DFT results

formula & symmetry & functional & result \\
\hline
Al4B6O15 & R3 & r2SCAN meta-GGA & formation enthalpy -2.88 eV per atom \\
GaZr$_2$Te & Cmcm & r2SCAN+rVV10 & V/N 22.1 Å³/atom \\